Calculated properties

[HSE03] Pd3Ni7(110) (space group No. 12), 10.4 Å thick film (remark: doubtful: it includes the strain energy of another functional's geometry): E_surf = 1.5 J/m2